Computed values

## diffusion of the Al vacancy along the (211) twin boundary in θ-CuAl2
r2SCAN results
remark: not checked against measurements
energy change on moving the defect from bulk CuAl2 to the boundary (negative if energetically favourable): -0.56 eV

## diffusion of the Cu vacancy along the metastable form of the coincidence interface of Al-terminated θ-CuAl2(001) with Ta-terminated WC-type TaN(0001), matched at 3:15 surface cells, rotated by 15°, TaN strained by 0.1% and -3.7%
RPBE results
remark: the same calculation in r2SCAN missed its lab check; an idealized interface; the clean interface may be only metastable
energy change on moving the defect from bulk CuAl2 to the boundary (negative if energetically favourable): -0.86 eV

## diffusion of the Al vacancy along the coincidence interface of Al-terminated θ-CuAl2(001) with O-terminated α-quartz SiO2(0001), 3:5 heterointerface supercell, azimuthal angle 15°, misfit strain of 3.5% and -0.4% accommodated in SiO2
r2SCAN results
remark: this method missed its lab check; an idealized interface; may depend on the cell's width
energy change on moving the defect from bulk CuAl2 to the boundary (negative if energetically favourable): -1.50 eV

## diffusion of the Al vacancy along the coincidence interface of Al-terminated θ-CuAl2(001) with two sheets of graphene, matched at 3:20 surface cells, rotated by 15°, graphene strained by 3.5% and -0.4%
RPBE+D4 results
remark: the same calculation in r2SCAN missed its lab check; an idealized interface; its dispersion energy is unsure
energy change on moving the defect from bulk CuAl2 to the boundary (negative if energetically favourable): -0.85 eV